DFT results

TaSi$_{3}$CGe$_{3}$ (Pmm2)
functional: AM05
remark: doubtful: it includes the strain energy of another functional's geometry
E$_{f}$: 0.23 eV/atom

sodium yttrium zirconium oxide NaYZr$_{2}$O$_{6}$ (Amm2), initial space group Amm2
functional: revPBE
remark: doubtful: it includes the strain energy of another functional's geometry
E$_{f}$: -2.97 eV/atom